According to PBEsol + a wind-force scattering model, the hop of a single Ru impurity into an adjacent Ir vacancy in cubic Ir (Fm3̄m, no. 225) (jump distance 2.72 Å, fractional displacement (0, 0.5, 0.5)) (remark: the same calculation in r2SCAN missed its lab check; not relaxed in its magnetic state; its sign is often wrong in transition metals) has an electron-wind coefficient K, the wind's effective charge times the resistivity (negative if pushed along the electron flow) (current along the jump) of 52 μΩ cm.